With r2SCAN with a full core hole, we obtain for an O atom (neighbours Ga at 1.82 Å (which has 4 O), Ga at 1.86 Å (4 O), In at 2.23 Å (6 O)) in a-InGaZnO4 cooled at a rate of 3 × 10¹² K/s (undefected host, quenched structure no. 4, broadening width 1 eV, energies corrected to reproduce the experimental peak in ZnO) (remark: such values missed their lab check; a learned potential made the glass) an O K-edge absorption onset at a cross section of 0.25 Mb of 532.23 eV, a center of mass of the O K-edge XAS spectrum between 528 and 548 eV of 538.71 eV, an O K-edge XAS peak position (1st of 4 peaks) of 535.2 eV, an energy position of oxygen K-edge XANES peak 2 of 4 of 537.3 eV, an O K-edge photoabsorption peak location (no. 3 of 4) of 538.4 eV and a X-ray absorption peak energy E_p (O K edge, 4th of 4 peaks) of 545.4 eV.
Calculations on Mg on Ru's site at the coherent twin boundary on (111) in Ru (space group Fm-3m) with RPBE on r2SCAN geometries (remark: not checked against measurements; the reference site may not be converged) yield a segregation energy at the site closest to the fault plane (negative = bound) of 0.177 eV and an E_seg at the most stable site near the fault, negative for binding of -0.106 eV.